molybdenum monosulfide (MoS) (Pnma) by r2SCAN+rVV10 => ΔH_f -0.5 eV per atom
Mo₅N₄ (Cmmm) by DFT (r2SCAN) => ΔH_f -0.4 eV per atom